Within HSE06, a native C interstitial in 4H-SiC (P6₃mc) (4H polytype, charge -1, spin 1/2, about Cs symmetry, nucleus: C with 1 C at 1.43 Å and 2 Si at 1.78 Å, with the most spin) is found to have an isotropic ¹³C hyperfine coupling constant of 56.4 MHz, an axial component b of the carbon-13 hyperfine tensor (A∥ = a + 2b) of 58.0 MHz, a Voronoi spin population of the atom of 0.603 electrons, a PAW-sphere s spin population of the atom of 0.019 electrons and a p-projected spin magnetization within the atom's PAW sphere of 0.319 electrons.